* bare Co(0001), ordered monolayer of the phosphonic acid C11H25O3P (R-PO(OH)2 → RPO3H* + ½ H2, R = undecyl), 3.81 molecules per nm², 1 per cell: rev-vdW-DF2 (remark: not checked against measurements; uncertain by about 0.2 μB) Δμ_spin of the ferromagnetic slab (coated − uncoated) 0.0 μB per molecule